{"compound": "ordered ZrNbSn₀.₇₅Ge₀.₂₅", "space_group": "Amm2, no. 38", "method": "DFT-r2SCAN", "density [g/cm3]": 7.816, "avg. NN distance r_NN [Å]": 2.853, "lattice parameter along the a axis [Å]": 5.675, "b [Å]": 5.673, "lattice parameter c [Å]": 15.38, "Sn–neighbour distance averaged over the 9 closest atoms [Å]": 2.913}
{"compound": "τ-AlMn", "space_group": "P4/mmm, no. 123", "system": "biaxial ε_∥ = -2.4%, (110) plane", "method": "DFT-HSE06", "calculated band gap E_g [eV]": 0.00}
{"compound": "BaO₆RhSb", "space_group": "P312, no. 149", "method": "DFT-r2SCAN", "net magnetic moment μ [μB/atom]": 0.22}
{"compound": "BaMgPO4F", "space_group": "C2/c", "method": "DFT-HSE06", "elastic Debye temperature θ_D [K]": 390.4}
{"compound": "TiRu4Al3", "space_group": "I4/mmm", "method": "DFT-r2SCAN", "E_f [eV atom⁻¹]": -0.79}
{"compound": "SrCaZn2Cl8", "space_group": "I-4", "system": "+3.6% shear strain between [001] and [110]", "method": "DFT-PBEsol", "lowest optical phonon frequency at Γ (imaginary shown as negative) [cm-1]": 59.06, "ε_∞ (isotropic average)": 3.380, "polarization-averaged long-wavelength refractive index": 1.839}
{"compound": "CaCuAs", "space_group": "P4/nmm", "method": "DFT-PBEsol", "mean density of states in a window of roughly ±0.4 eV centred on E_F [states/eV per atom]": 0.133}
{"compound": "HfHgLaSb₃", "space_group": "P2₁/m, no. 11", "method": "DFT-PBEsol", "cell volume per atom [A^3/atom]": 26.1}